Calculated properties

Q: What does AM05 give for Ga2Au2C3 (R3m, no. 160)?
A: The density of states N(E) averaged over approximately EF ± 0.2 eV is 0.406 states/eV per atom.

In experiments on Sc2O3 (Ia-3), the band gap is 5.7 eV.
Q: What does GW (G₀W₀@r²SCAN) give for scandium sesquioxide (Pbca, no. 61)?
A: The theoretical E_gap is 6.24 eV.

Task: estimate the HSE06 result for In6P3AsSb2 (P3m1, no. 156) (uniaxial strain ε = +1% along [0001]).
Answer: theoretical E_gap 0.00 eV

Task: estimate the OFR2 result for Ca2CuAgMnO2S2 (I-4m2).
Answer: theoretical E_gap 0.00 eV

Q: What does GGA-PBEsol give for VNiLa2O6 (R-3, no. 148) (under an applied pressure of 1.5 GPa)?
A: The density of states N(E) averaged over approximately EF ± 0.2 eV is 0.489 states/eV per atom, the spin polarization near EF is -99.91 % and the largest local spin magnetic moment μ_spin is 1.389 Bohr magnetons.

Task: estimate the HSE06 result for Ti6SiC2 (P-6, no. 174).
Answer: density of states N(E) averaged over approximately EF ± 0.2 eV 0.278 states/eV per atom

Task: estimate the GGA-PBEsol result for PbGe7 (P-4m2, no. 115).
Answer: elastic stiffness constant C33 92.81 GPa, elastic stiffness constant C44 41.37 GPa, νH 0.259, longitudinal acoustic velocity (polycrystalline average) 4.194 km s⁻¹, aggregate shear-wave velocity VS 2.393 km s⁻¹ and θD^el 271.0 K

Q: What does r²SCAN give for Ni2IrPdGe2 (P-6m2, no. 187)?
A: The density of states N(E) averaged over approximately EF ± 0.2 eV is 0.595 states/eV per atom.

Task: estimate the CAM-B3LYP result for Mn2Cd2SSe3 (P1, no. 1) (uniaxial strain ε = +2.4% along [001]).
Answer: net magnetization 0.00 μB per atom

Task: estimate the rVV10 result for PdCo2Fe4Mn (I4/mmm, no. 139).
Answer: volume per atom 12.5 A^3/atom

Q: What does GGA-PBEsol give for GdYAs2 (R-3m)?
A: The density of states N(E) averaged over approximately EF ± 0.2 eV is 0.118 states/eV per atom, the spin polarization near EF is 12.95 % and the largest local spin magnetic moment μ_spin is 6.790 Bohr magnetons.

Q: What does r²SCAN give for Ni2Pt2Co3Pd3 (P4mm, no. 99) (at the lattice parameters of Fe3Co3Pt2Ni2)?
A: The density of states N(E) averaged over approximately EF ± 0.2 eV is 0.896 states/eV per atom, the spin polarization near EF is -69.54 % and the largest local spin magnetic moment μ_spin is 2.093 Bohr magnetons.

Q: What does HSE06 give for Ag2P2O7 (C2/m, no. 12) (remark: doubtful: it includes the strain energy of another functional's geometry)?
A: The formation energy per atom is -1.46 eV/atom.

Q: What does HSE06 give for NiCs2TeO6 (P-3m1, no. 164) (under an applied pressure of 4 GPa)?
A: The theoretical E_gap is 3.11 eV.

Task: estimate the HSE06 result for Na2TlInBr4 (P-1).
Answer: theoretical E_gap 1.75 eV

Task: estimate the MACE-MPA-0 (machine-learned potential) result for Cd12Ta (Im-3, no. 204).
Answer: incompressibility 52 GPa

In experiments on unstrained Ti3Al (P63/mmc), the band gap is 0 eV (metallic, no gap).
Task: estimate the HISS result for Ti3Al (P63/mmc) (-1.2% biaxial strain in the (10-10) plane).
Answer: theoretical E_gap 0.00 eV

Q: What does HSE06+BSE give for V2MgCaO7 (C2, no. 5)?
A: The lowest direct exciton binding energy is 1.997 eV, the excitation energy of the lowest-lying bright excitonic state is 3.492 eV and the n(589 nm) with excitonic effects is 2.030.

Task: estimate the r²SCAN-L result for AgScSiSe4 (I-4).
Answer: theoretical lowest direct bandgap 1.830 eV

Q: What does PET-MAD-S 1.6 (machine-learned potential) give for Mg2Zn3SSe4 (R3m)?
A: The formation energy per atom is -1.12 eV/atom.

Task: estimate the r²SCAN result for AlGaTl3Sb5 (Imm2, no. 44) (at the lattice parameters of In3GaAlSb5).
Answer: density of states N(E) averaged over approximately EF ± 0.2 eV 0.030 states/eV per atom

Q: What does GGA-PBEsol give for Fe3InSn2 (P6/mmm) (remark: not the ground state)?
A: The elastic stiffness constant C13 is 53.20 GPa, the elastic stiffness constant C33 is 230.1 GPa, the elastic stiffness constant C44 is 59.67 GPa, the largest local spin magnetic moment μ_spin is 1.824 Bohr magnetons, the orbital part of the moment on the most strongly magnetic element is 0.069 Bohr magnetons and the νH is 0.262.

Task: estimate the HISS result for C3H12AlN (R3m, no. 160).
Answer: theoretical lowest direct bandgap 7.401 eV

Q: What does r²SCAN give for U2BiN2 (I4/mmm) (+0.8% biaxial strain in the (001) plane)?
A: The density of states N(E) averaged over approximately EF ± 0.2 eV is 1.014 states/eV per atom, the spin polarization near EF is 82.48 %, the largest local spin magnetic moment μ_spin is 1.392 Bohr magnetons, the energy difference ΔE with respect to the unstrained lattice is 1.649 meV per atom and the mean in-plane stress (negative in compression) is 1.743 GPa.

Task: estimate the r²SCAN result for Hg4Mg3Se7 (R3m, no. 160).
Answer: GH 14.99 GPa, Young's modulus E in the Hill approximation 40.88 GPa, elastic stiffness constant C11 74.67 GPa, elastic stiffness constant C12 39.52 GPa, elastic stiffness constant C13 34.82 GPa and elastic stiffness constant C33 79.86 GPa

Task: estimate the rVV10 result for C7H7ClO4 (P-1, no. 2) (under an applied pressure of 1 GPa) (remark: doubtful).
Answer: average electron effective mass 6.42 m₀

Q: What does GGA-PBEsol give for FeZr2Si2 (C2/m, no. 12) (remark: without LO-TO splitting)?
A: The highest Γ-point phonon frequency is 453 cm-1.

Task: estimate the MACE-MPA-0 (machine-learned potential) result for BiInCs2I6 (R-3, no. 148).
Answer: volume per atom 52.0 A^3/atom

Task: estimate the HSEsol result for SnIn2Ag4Sb (Pm, no. 6).
Answer: theoretical E_gap 0.00 eV

Q: What does r²SCAN give for Ga2TlAg3Se6 (C2/m, no. 12)?
A: The calculated density is 7.372 g cm⁻³, the average nearest-neighbor distance ⟨dNN⟩ is 2.666 Å, the a is 6.781 Å, the cell length b is 11.75 Å, the lattice parameter c is 6.886 Å and the β angle of the conventional unit cell is 110.4 deg.

Q: What does r²SCAN give for RbPbCl3 (R-3) (-0.8% biaxial strain in the (11-20) plane)?
A: The volume per atom is 36.2 A^3/atom.

Q: What does GGA-PBEsol give for strontium hafnium oxide (Cmcm, no. 63)?
A: The volume per atom is 20.6 A^3/atom.